First-principles data

N4VZr3 (space group Cmmm) by GGA-PBE -> net magnetic moment 0.15 μB/atom
NiAs-type chromium monotelluride, (10-10) facet, 3.5 Å film by LDA -> net magnetic moment 1.99 μB/atom
Au2CoSn (space group P4mm) by GGA-PBEsol -> net magnetic moment 0.27 μB/atom
NiPd (space group R-3m), (11-20) surface, 3.9 Å film by LDA -> net magnetic moment 0.58 μB/atom
As2Fe2K (space group I4/mmm), (101) facet, 7.2 Å film by GGA-PBE -> net magnetic moment 0.66 μB/atom
CoNiPt (space group P4/nmm), (100) facet, 6.6 Å film by GGA-PBE -> net magnetic moment 0.99 μB/atom
NiPtPdAu (space group Cm) by GGA-PBE -> net magnetic moment 0.30 μB/atom
CoFe2Mn (space group P4mm) by GGA-PBEsol -> net magnetic moment 1.96 μB/atom